First-principles data

| Crystal | Space group | System | Functional | Remark | E_vac − E_VBM [eV] |
|---|---|---|---|---|---|
| Ba₄SbS₂ | Cmcm | (1 1 0)-oriented surface, 8.9-Å-thick slab | r2SCAN+D4 | - | 1.95 |
| TaNO | I4₁md | (1 1 0)-oriented surface, 9.7-Å-thick slab | r²SCAN | - | 6.51 |
| Zr₂Se₃Te | Cm | free-standing 2D crystal, 1 layer thick | TASK | - | 5.33 |
| MgCd₂S₃ | - | thin (101̄0)-oriented layer, roughly 10 Å in thickness, a {211} face of the cubic parent, outermost cadmium substituted with zinc | GGA-PBEsol | - | 5.69 |
| In₂Ga₂S₃Se | Cm | free-standing 2D crystal, thickness of 2 layers | HSE06+D3 | doubtful | 6.54 |
| BaNiO2 | Cmcm | (100) surface, 11.3 Å film | GGA-PBEsol | - | 2.91 |
| cesium tribromocuprate(II) | I4/mmm | (1 0 0)-oriented surface, 3.7-Å-thick slab | r²SCAN | - | 5.80 |
| RbCuO₂ | Cmcm | (1 0 0)-oriented surface, 7.3-Å-thick slab | GGA-PBEsol | - | 3.64 |
| silver(I) tellurite | P2₁/c | (0 0 1)-oriented surface, 7.2-Å-thick slab | HSE12s | - | 5.85 |
| MgCd₂ZnS₄ | R3m | (112̄0)-oriented surface, 4.0-Å-thick slab | HSE06 | - | 6.70 |
| Fr2TlAlF6 | Fm-3m | (110) surface, 6.4 Å film | HISS | - | 7.93 |
| LiCaBi | Pnma | (1 0 0)-oriented surface, 7.7-Å-thick slab | r2SCAN+D3(BJ)-ATM | - | 3.64 |
| In₄P₃As | P3m1 | (112̄0)-oriented surface, 4.2-Å-thick slab | SOGGA | - | 5.47 |
| MgMnBi₂S₄Cl₂ | C2/m | (0 1 0)-oriented surface, 7.7-Å-thick slab | N12-SX | not the ground state | 5.94 |
| Cs₂HfCl₄Br₂ | C2/m | (1 0 0)-oriented surface, 19.1-Å-thick slab | HSE06 | - | 6.94 |
| Ag₂AuGaF₆ | C2/m | (0 1 0)-oriented surface, 17.1-Å-thick slab | WC | - | 6.43 |
| Ag2ClBr | I-42d | (110) surface, 4.2 Å film | r²SCAN | - | 6.31 |
| Cs3H2F | I4/mmm | (110) surface, 12.2 Å film | WC | - | 2.82 |
| Bi3Sb3S2Te7 | P1 | sheet, 2 layers | r2SCAN+D3(BJ) | doubtful | 4.93 |
| Cd₅OS₄ | I4̄m2 | (1 0 0)-oriented surface, 4.1-Å-thick slab | GGA-PBEsol | doubtful: the cells may differ in a second way, such as a distortion that only some of them made, so their differences needn't come from the stated change | 5.70 |
| InAl₂As₃ | Pmn2₁ | (0 1 0)-oriented surface, 12.4-Å-thick slab | LDA | - | 5.28 |
| LaCrS3 | Pnma | (010) surface, 3.8 Å film | r²SCAN | - | 5.27 |
| AuGaBrI₃ | P1 | free-standing 2D crystal, 1 layer thick | rev-vdW-DF2 | doubtful | 6.38 |
| Ge₅SSe₃Te | R3m | (112̄0)-oriented surface, 5.9-Å-thick slab | HISS | - | 5.52 |